{"compound": "the aqueous cleavage of the Si-Br bond of Si(SiH3)3-Br (a cluster model of silicon after a halogen's etch) by HO2⁻ (keeping its O-O bond)", "system": "3 further explicit waters, etchant at 1 mol/L, associative path", "method": "ωB97M-V/SMD//B3LYP-D4", "remark": "this method missed its lab check; rough, as its top isn't a saddle", "largest free energy barrier at 25 °C measured from the reactants or any preceding minimum [kJ/mol]": 30.9, "log10 of the Eyring rate constant per bond (s⁻¹) at 25 °C and 1 M etchant": 7.4}